ωB97X-D3(BJ) predicts that gaseous NbCl5(C2H4) (name: pentachloro(ethylene)niobium) has a shortest Nb-Cl distance (center to ligand) of 2.230 Å, a longest Nb-Cl distance (center to ligand) of 2.312 Å, a Nb-C distance (center to ligand) of 2.938 Å, a smallest C2H4-Nb-Cl angle of 78 degrees, a largest C2H4-Nb-Cl angle of 180 degrees and a smallest Cl-Nb-Cl angle of 89 degrees.

ωB97X-D3(BJ) predicts that gaseous NbCl4(NEtMe)⁺ (doublet, cation of: tetrachloro(ethylmethylamido)niobium) (remark: the ion is at best metastable) has a shortest Nb-Cl distance (center to ligand) of 2.207 Å, a longest Nb-Cl distance (center to ligand) of 2.282 Å, a Nb-N distance of 2.132 Å, a smallest Cl-Nb-Cl angle of 97 degrees, a largest Cl-Nb-Cl angle of 154 degrees and a smallest Cl-Nb-N angle of 77 degrees.